Computed values

MgSn4Se5 in I4/m by PBEsol -> lowest zone-centre optic mode frequency (negative when imaginary) 26.30 1/cm
scandium diboride in No. 63 by SCAN+rVV10 (remark: doubtful: it includes the strain energy of another functional's geometry) -> ΔHf -0.4 eV/atom [expt.: ScB2 (AlB2 type, P6/mmm): formation enthalpy -307 kJ/mol, or -1.061 eV/atom (solution calorimetry)]
W3Se2Te4 in No. 187 by HISS -> calculated Eg 0.7 eV
Fe3Ni5 in P4/mmm, at 6 GPa by mBEEF -> DOS within ~0.2 eV of EF 0.579 states/eV per atom, spin polarization around the Fermi energy -54.49 %, largest atomic spin magnetic moment 2.875 μB
C2H6N10O2 in No. 2, -1% biaxial strain in the (001) plane by LDA -> calculated Eg 3.4 eV
Hf2TiS6 in P-31m by optPBE-vdW -> volume per atom 22 Å^3/atom
SnMnCl6 in No. 149, on the lattice of MgSnCl6 by PBEsol -> net magnetic moment μ 0.6 μ_B/atom
Al2Pd2La in No. 129, +1% biaxial strain in the (001) plane by HSE06 -> calculated Eg 0.0 eV
AgBSi4N4 in P-43m by BLYP -> lowest zone-centre optic mode frequency (negative when imaginary) -28.10 1/cm
V3S2Te4 in No. 156, no spin by r2SCAN+rVV10 (remark: doubtful: it includes the strain energy of another functional's geometry) -> energy relative to the ferromagnetically initialized configuration 155.4 meV per V atom
C20H10Br8O4 in No. 2 by SevenNet-l3i5+D3(BJ) (machine-learned potential) (remark: doubtful: it relaxed to a cell whose proportions differ from the given one's by over 8%) -> volume per atom 15 Å^3/atom
Zn4Cu2La3 in No. 12, +3.6% shear strain between [100] and [010] by r2SCAN -> mean distance to the closest neighbouring atom 2.763 Å, shortest La–neighbor distance in the first coordination shell 3.126 Å, longest La bond length in the first coordination shell 3.721 Å
SnAlAuSe4 in No. 82 by HSE06 -> calculated smallest direct gap 1.512 eV, harmonic average of the effective mass of holes over crystal directions 0.325 m_0, Hill-averaged shear modulus GH 17.01 GPa, Young's modulus (Voigt–Reuss–Hill average) 43.54 GPa, C11 47.29 GPa, C12 20.55 GPa
Co4CuAl5 in R-3m, +2% biaxial strain in the (0001) plane by EAM (force field) -> volume per atom 14 Å^3/atom
Zr5Pt4Au in P4/mmm by PBEsol (remark: doubtful: the cell is unstable against strain in DFT) -> bulk modulus K 170 GPa
Mn6GaGe in P4/mmm, +2% biaxial strain in the (100) plane, other dimensions held by r2SCAN -> net magnetic moment μ 0.8 μ_B/atom